Calculated properties

La$_{2}$HfPt$_{4}$Si$_{3}$ (#115)
functional: r²SCAN
occupation n_5d per Pt atom: 8.9
E$_{F}$-referenced center of mass of the occupied Pt 5d partial DOS: -4.22 eV
occupation n_3p per Si atom: 2.9
E$_{F}$-referenced center of mass of the occupied Si 3p partial DOS: -3.81 eV

CaAu4Ge2 (C2/m)
functional: r²SCAN
ΔH$_{f}$: -0.35 eV per atom

La2Ag3InAl4 (P-4m2)
functional: r²SCAN
occupation n_5d per La atom: 2.2
E$_{F}$-referenced center of mass of the occupied La 5d partial DOS: -1.91 eV
occupation n_4f per La atom: 0.1
E$_{F}$-referenced center of mass of the occupied La 4f partial DOS: -1.54 eV
occupation n_4d per Ag atom: 9.7
E$_{F}$-referenced center of mass of the occupied Ag 4d partial DOS: -5.52 eV

Ag$_{2}$MnGeSe$_{4}$ (#31)
functional: HSE06
calculated VBM–CBM gap: 1.36 eV